Formula; System; Functional; Remark; Additional specific resistance due to the solute [fΩ m²]; RA product [fΩ m²]; Mean probability of electron backscattering at the interface [%]; Landauer–Büttiker conductance per unit area [×10¹⁵ S/m²]
Zn dopant at a symmetric tilt grain boundary in bcc Mo (Σ17, boundary plane (530), rotation axis [001]); substitutional at Mo site, 3.46 solute atoms/nm²; LAK + Landauer transport; "the same calculation in r2SCAN missed its lab check on pure metals' clean boundaries; may not be converged"; -0.014; 0.922; 51.6; 0.5596